[r²SCAN] Hf₆BaCsN₉ (P312, No. 149): volume per atom = 15.2 A^3/atom
[r2SCAN+U+rVV10] Cu17Al16Si4O42 (Cm): volume per atom = 10.2 A^3/atom
[r2SCANh] W₇ULu₁₅SbO₄₈ (P1, No. 1): volume per atom = 12.1 A^3/atom
[r²SCAN] MoInO₄ (P3̄m1, No. 164): volume per atom = 18.1 A^3/atom
[r2SCANh] YSr₂SbO₆ (Fm3̄m, No. 225): volume per atom = 14.2 A^3/atom
[r²SCAN] Fe₁₄Si₄Te₅ (Cmmm, No. 65): volume per atom = 15.8 A^3/atom
[r²SCAN] Pd₆Mg₅Si (Cmmm, No. 65): volume per atom = 15.3 A^3/atom
[r²SCAN] Cs2Rb3Sr2Ta2O8F3 (P-1): volume per atom = 24.4 A^3/atom